First-principles data

Formula & System & Method & Remark & Log10 of the rate of crossing the barrier in s⁻¹ (from the gas at 1 Torr, per free site, 25 °C) & Log10 of the rate of crossing the barrier in s⁻¹ (from the gas at 1 Torr, per free site, 250 °C) & Log10 of the rate of crossing the barrier in s⁻¹ (from the gas at 1 Torr, per free site, 600 °C) \\
\hline
pristine monoclinic HfO$_2$(001) & etch step SF6(g) → 2 F (each on 2 Hf) + SF4 (on 1 O) (SF6 breaking its S-F bond), 1.06 nm^2 surface supercell & transition-state theory on RPBE//r2SCAN+rVV10 & not checked against measurements; the surface is metastable, as it has a lower form & -18.1 & -8.8 & -3.6 \\